DFT results

Q: What does r²SCAN+rVV10 give for triclinic Au21C10Se10 (P1) (spin-paired calculation)?
A: The atomic volume is 18.5 Å3/atom.

Task: estimate the r²SCAN+rVV10 result for triclinic arsenic monofluoride (P-1).
Answer: total magnetic moment per atom 0.00 Bohr magnetons per atom